{"compound": "the first transition state in the aqueous cleavage of the In-O bond of In(OH)2(H2O)-OSi(OH)3 (a cluster model of a silicate of In) by HF", "system": "3 further explicit waters, etchant at 1 mol/L, a path on which the metal first binds the new group; at this point: In-F forms", "method": "ωB97M-V/SMD//B3LYP-D4", "Wiberg index for the partially formed In-F bond": 0.14}